Simulation summary

| Compound | Case | Theory | Remark | Result |
|---|---|---|---|---|
| Ru(0001) surface reaction C6H6* + O* → c-CCHCHCHCHCH* + OH* | - | optB88-vdW//rev-vdW-DF2 | not checked against measurements | ΔEr (each adsorbed species calculated separately) 1.05 eV |
| the reaction SiI* → I* + Si* on Mo(110) precovered with 16.9 Si per nm² | 1.12 nm² cell | optB88-vdW//rev-vdW-DF2 | not checked against measurements; the surface itself rearranges | ΔEr (each adsorbed species calculated separately) 0.13 eV |
| bond-switching model of amorphous SiO2 at normal density | reaction Si-O + NH3 → Si-NH2 + H-O of one molecule with one Si-O bond, mean over 3 typical bonds | r²SCAN+rVV10 | this method missed its lab check on reaction energies; the glass is a bond-switching model; at some sites the attacked bond doesn't fully break | energy of the product minus that of the free molecule plus the empty glass 1.18 eV |